Simulation summary

* amorphous Ga-Zn oxide (Ga:Zn = 5:1), Zn atom (bonded to 4 O; 3.54 Å from the defect) at an O vacancy with one H 2.1 Å away (charge -1; as H on metal; the missing O was bonded to 3 Ga; the metals nearest to the vacant site are Ga at 1.5 Å, Ga at 1.7 Å, Ga at 2.5 Å, Ga at 3.5 Å and Zn at 3.5 Å): LAK on r2SCAN geometries (remark: such values missed their lab check; a learned potential made the glass; metals trap two of the electrons; the sign means little, as η is near 1) ⁶⁷Zn quadrupolar coupling constant C_Q -20.4 MHz
* shorted MIM structure with TiC(001) plates and a (001)-oriented P4mm PbZr0.5Ti0.5O3 insulator, 17 cation planes thick, ending in (Zr,Ti)O2, ordered alloy, rock-salt TiC strained to fit the film, abrupt single-domain model: RPBE on r2SCAN+rVV10 geometries (remark: the same calculation in HSE06 missed its lab check; the electrode is strained by up to 7.7%; carriers spilled into the film in r2SCAN+rVV10, so barriers and fields reflect a pinned band edge, not the interface) electron SBH at the interface on the tail side of the polarization vector 0.94 eV, φ_Bn at the interface where P points from the film into the electrode -0.20 eV, φ_Bp at the interface where P points from the electrode into the film 1.56 eV, hole injection barrier at the electrode to which the polarization points 2.70 eV
* reaction Ru(EtCp)* → Ru(cyclo[C(CH2CH2)CHCHCHCH])* + H* on Al/Ru-terminated RuAl(110): harmonic transition-state theory on r2SCAN+rVV10//rev-vdW-DF2 (remark: the same calculation in rev-vdW-DF2 missed its lab check on barriers; the slab's lower magnetic state isn't used) log10 k_f(200 °C) in s⁻¹ 6.9, log10 k_f(300 °C) in s⁻¹ 7.8, log10 k_f(400 °C) in s⁻¹ 8.5, log10 of the reverse rate coefficient in s⁻¹ per surface site at 300 °C, for unit coverages of the reacting species 6.0
* a single Zr adatom on Os(0001): RPBE (remark: the same calculation in r2SCAN+rVV10 missed its lab check on barriers) ΔE_hop, easy direction 0.394 eV
* reaction Cu(hfac)(cod)* → Cu(cod)* + hfac* on Al-terminated θ-CuAl2(001) precovered with 3.8 C2H5 per nm², 1.83 nm² cell, cod: 1,5-cyclooctadiene, hfac: hexafluoroacetylacetonate: harmonic transition-state theory on optB88-vdW//rev-vdW-DF2 (remark: the same calculation in rev-vdW-DF2 missed its lab check on clean surfaces' barriers; the layer rearranges into a higher form than its reference, and a lower one may exist; may be too fast, as any rise to the separated fragments isn't counted) base-10 logarithm of the reaction probability per incident gas molecule at 300 °C, if not blocked by the layer 0.0
* non-crystalline In2O3, O atom (bonded to 3 In; to 4 In without the defect; 3.64 Å from the defect) at an O vacancy with one H 2.5 Å away (charge -1; as H on metal; the missing O was bonded to 3 In; the metals nearest to the vacant site are In at 1.7 Å, In at 2.0 Å, In at 2.5 Å, In at 3.3 Å and In at 4.0 Å): r²SCAN (remark: not checked against measurements; a learned potential made the glass; it may ionize in a larger cell; metals trap two of the electrons, and in HSE06 such forms are almost never as stable as charge +1; without the cell's charged background, about 0.2 eV higher per unit of positive charge; with the core hole its sign may differ) initial-state O 1s core-level shift (CLS) from the mean O binding energy in the defect-free film 0.07 eV, ΔE_B(O 1s, initial state) with respect to the same site in the defect-free cell 0.20 eV
* splitting of surface-bound SiBr2I2 into surface-bound SiBr2I and one iodine adatom on the molybdenum/silicon-terminated (110) face of tetragonal MoSi2: harmonic transition-state theory on optB88-vdW//rev-vdW-DF2 (remark: the same calculation in rev-vdW-DF2 missed its lab check on barriers; the barrier may be too low, as DFT didn't follow the whole path) log10 k_f(200 °C) in s⁻¹ 9.4, log10 k_f(300 °C) in s⁻¹ 9.9, log10 k_f(400 °C) in s⁻¹ 10.3, log10 of the reverse rate coefficient in s⁻¹ per surface site at 300 °C, for unit coverages of the reacting species 3.8, log10 of the reactive sticking coefficient at 300 °C 0.0
* N GB diffusion in fcc Rh (along the Σ3(112)[1-10] STGB): GGA-PBEsol (remark: the same calculation in r2SCAN missed its lab check) [1-10] diffusion activation energy, migration plus any defect formation 0.39 eV, [11-1] diffusion activation energy, migration plus any defect formation 1.53 eV, activation energy in the easiest direction minus the bulk value -1.00 eV, segregation-corrected activation energy difference, Q_gb + E_seg − Q_bulk (easiest direction) -1.74 eV